DFT results

With r2SCAN ΔSCF, we obtain for a Ga atom (with a share of the trapped electrons; neighbours O at 1.80, 1.90 and 1.96 Å; nearest metal Ga at 2.35 Å; 1.77 Å from the defect) at an O vacancy holding one H (charge -1; as H on metal; the missing O was bonded to 3 Ga; nearest metals Ga at 1.8 Å, Ga at 1.8 Å, Ga at 1.9 Å, Zn at 3.6 Å and Ga at 3.6 Å) in a-Ga-Zn-O (cation ratio Ga:Zn = 5:1) (remark: not checked against measurements; a learned potential made the glass; metals trap two of the electrons; without the cell's charged background, about 0.2 eV higher per unit of positive charge) a gallium 2p core-level binding energy minus its mean value in the film without defects of -0.94 eV. With LAK ΔSCF on r2SCAN geometries, we obtain for a Ga atom (neighbours O at 1.85, 1.87 and 1.88 Å; H at 1.55 Å; nearest metal Ga at 2.95 Å; 1.55 Å from the defect) at an O vacancy holding two H (charge 0; as two H on metals; the missing O was bonded to 1 In, 2 Ga and 1 Zn; nearest metals Ga at 2.0 Å, Ga at 2.2 Å, In at 2.3 Å, Zn at 2.8 Å and Ga at 3.4 Å) in amorphous In-Ga-Zn oxide (In:Ga:Zn = 2:3:1) (remark: not checked against measurements; a learned potential made the glass) a gallium 2p core-level binding energy minus its mean value in the film without defects of -0.27 eV. With r2SCAN ΔSCF, we obtain for a Ga atom (with a share of the trapped electrons; neighbours O at 1.86, 1.90, 1.91 and 2.10 Å; nearest metal In at 2.74 Å; 1.76 Å from the defect) at an O vacancy (charge 0; the missing O was bonded to 1 In and 2 Ga; nearest metals Ga at 1.8 Å, In at 1.8 Å, Ga at 2.8 Å, Ga at 3.3 Å and Zn at 3.3 Å) in amorphous multicomponent oxide with In, Ga and Zn cations in a mole ratio of 1:3:2 (remark: not checked against measurements; a learned potential made the glass) a gallium 2p core-level binding energy minus its mean value in the film without defects of -0.62 eV. With PBEsol ΔSCF on HSE06 geometries, we obtain for a Ga atom (bonded to 4 O at 1.80 to 1.92 Å; 4.8 Å from the defect's centre; 3.7 Å into the amorphous InGaZnO4 from the interface) at an O vacancy with added N (charge +5; 0.5 Å into the amorphous InGaZnO4 from the interface) in a stack of amorphous InGaZnO4 with an amorphous SiO2 overlayer (remark: atoms' shifts narrowly missed their lab check; one small model of the interface; includes a wider rearrangement of the stack; an unsure alignment; atoms move off their sites; the passivant doesn't stay bonded at the defect) a Ga 2p core-level shift (CLS) referenced to the same atom in the defect-free cell of 0.54 eV, a ΔEB^initial(Ga 2p) vs. the same atom without the defect of 0.58 eV and a Ga 2p ΔBE, final-state part (with defect minus without, same atom) of -0.04 eV. With r2SCAN ΔSCF, we obtain for a Ga atom (neighbours O at 1.84, 1.88, 1.98 and 2.04 Å; H at 1.77 Å; nearest metal In at 3.30 Å; 1.77 Å from the defect) at an O vacancy holding one H (charge +1; as H on metal; the missing O was bonded to 1 In and 2 Ga; nearest metals Ga at 1.8 Å, Ga at 2.0 Å, In at 2.6 Å, In at 3.3 Å and In at 3.3 Å) in a-In-Ga-O (cation ratio In:Ga = 2:1) (remark: not checked against measurements; a learned potential made the glass; without the cell's charged background, about 0.2 eV higher per unit of positive charge) a gallium 2p core-level binding energy minus its mean value in the film without defects of 0.32 eV. Calculations on a Ga atom (neighbours O at 1.84, 1.86 and 1.94 Å; H at 1.58 Å; nearest metal Ga at 3.09 Å; 1.58 Å from the defect) at an O vacancy holding one H (charge +1; as H on metal; the missing O was bonded to 2 Ga and 1 Zn; nearest metals Ga at 1.7 Å, Ga at 2.2 Å, Zn at 2.7 Å, Ga at 2.9 Å and Ga at 3.5 Å) in amorphous In-Ga-Zn oxide (In:Ga:Zn = 1:4:1) with HSE06 ΔSCF on r2SCAN geometries (remark: not checked against measurements; a learned potential made the glass; without the cell's charged background, about 0.2 eV higher per unit of positive charge) yield a gallium 2p core-level binding energy minus its mean value in the film without defects of 0.13 eV. Calculations on a Ga atom (with a share of the trapped electrons; neighbours O at 1.82, 1.88 and 1.94 Å; nearest metal Ga at 2.48 Å; 1.45 Å from the defect) at an O vacancy (charge 0; the missing O was bonded to 3 Ga; nearest metals Ga at 1.5 Å, Ga at 1.5 Å, Ga at 3.4 Å, Ga at 3.7 Å and Ga at 3.7 Å) in amorphous In-Ga oxide (In:Ga = 1:5) with r2SCAN ΔSCF (remark: not checked against measurements; a learned potential made the glass; includes a lasting rearrangement of the glass) yield a gallium 2p core-level binding energy minus its mean value in the film without defects of -0.90 eV. Calculations on a Ga atom (neighbours O at 1.82, 1.86 and 1.95 Å; H at 1.59 Å; nearest metal Zn at 2.95 Å; 1.59 Å from the defect) at an O vacancy holding one H (charge -1; as H on metal; the missing O was bonded to 2 Ga and 1 Zn; nearest metals Ga at 1.9 Å, Zn at 2.1 Å, Ga at 2.6 Å, Zn at 3.0 Å and Zn at 3.1 Å) in a-Ga-Zn-O (cation ratio Ga:Zn = 1:1) with LAK ΔSCF on r2SCAN geometries (remark: not checked against measurements; a learned potential made the glass; metals trap two of the electrons; without the cell's charged background, about 0.2 eV higher per unit of positive charge) yield a gallium 2p core-level binding energy minus its mean value in the film without defects of -0.14 eV.